Computed values

compound, space group, system, theory, remark, surface energy σ [J/m^2]
Cs6TaO4, C2221, (110) surface, r²SCAN+rVV10, perhaps lowered by a distortion, 0.08
NiAcGe, P4/nmm, "(001) face, NM calculation", PBEsol, -, 0.44
EuB2O4, Pbcn, (102) surface, r2SCAN, -, 0.50
WCsS₃, C2/m, (011) face, r²SCAN+rVV10, -, 0.24
SnPbK₂IBrCl₄, P1̄, (011) face, r²SCAN+rVV10, -, 0.24
Ce₂La₂O₇, Fd3̄m, "(331) face, another cut of the same face", r²SCAN+rVV10, -, 1.22
NbCuBa₂O₆, Fm3̄m, (111) face, r2SCAN, -, 1.04
GaIn₃Zn₄As₄Te₄, P1, (023̄) face, r²SCAN+rVV10, -, 0.58
Ti₃O, Pmma, (001) face, r2SCAN, -, 2.19
RuSiAsP, Pmc2₁, (100) face, PBEsol, -, 1.42
Zr₃Sb, P4₂/n, (100) face, PBEsol, -, 1.66
W₇Ca₈TeO₃₂, P4̄, (001) face, r2SCAN, -, 0.58
Al₂HgSiAs₄, I4̄, (211) face, r²SCAN+rVV10, -, 0.83
Re5PtB, Cmcm, (041) surface, r2SCAN, -, 2.95
W2Co3Ge, P63/mmc, "(11-21) surface, no spin", PBEsol, -, 2.99
NiSc₂Si₆, Cmmm, "(110) face, NM calculation", r2SCAN, -, 1.44
MgTlLiNaSbSe₄, R3m, (0001) face, r2SCAN, -, 0.23
W₅Si₆, I4/mmm, (001) face, r2SCAN, -, 2.54
NbP, P6̄m2, (303̄1) face, r2SCAN, -, 2.37
LiMg4Zn2AlO8, I4/mmm, (114) surface, r²SCAN+rVV10, -, 1.79
Al₃CuY₂, P6₃/mmc, (202̄1) face, r2SCAN, -, 1.37
WIn₂N₄, R3̄, (112̄0) face, r2SCAN, -, 1.30
Al₂Cd₂Ni₃, I4/mmm, "(001) face, NM calculation", r2SCAN, -, 0.74
Th4Co17Ir3, P-62m, (11-20) surface, r2SCAN, -, 2.00
NbTi₃N₄, Cmmm, (201) face, r2SCAN, -, 1.40
Ga₂ZnBeAs₂Te₂, P2, (102̄) face, r2SCAN, -, 0.53
Ga₂Cu₂Li₄Cs₄Se₅S₃, C2, (111̄) face, r2SCAN, -, 0.35
HfCa₂O₄, Pbam, (110) face, r2SCAN, -, 1.39
SnGe₉, I4̄, (101) face, r²SCAN+rVV10, -, 1.20
CaCdBeSeO₄F₄, I4̄m2, (100) face, r2SCAN, -, 0.35
Re₅WSc₃, P6₃/mcm, (0001) face, r2SCAN, -, 2.70
HgMg₄S₅, I4/m, (130) face, r²SCAN+rVV10, -, 0.56